Formula & Symmetry & Theory & Remark & Result \\
\hline
rhombohedral LiScTe2 (lithium scandium telluride) & R-3m & mTASK & - & hole mass (harmonic mean over directions) 0.344 m_e \\
rhombohedral BiAlF6 (bismuth aluminum fluoride) & R-3 & r²SCAN & without LO-TO splitting & highest zone-center phonon 595 cm⁻¹ \\
orthorhombic Mg-Ti-Pd compound MgTiPd2 & Immm & HSE & - & volume 15.6 Å³ per atom \\
MgBeCd4Se2Te4 & C2 & r²SCAN & - & static dielectric constant 9.9 \\
monoclinic KRbLaYTe2S2 & P2/m & HISS & - & bulk modulus 33 GPa \\
rhombohedral ScTlS2 (scandium thallium sulfide) & R-3m & r²SCAN & doubtful: two programs disagree under PBEsol & electron effective mass 0.82 electron masses \\
orthorhombic Ca2CdO3 (calcium cadmium oxide) & Immm & GGA-PBEsol & - & formation energy -2.40 eV per atom \\
orthorhombic BaAlGaPo4 & I222 & HSE & - & formation energy -0.78 eV per atom \\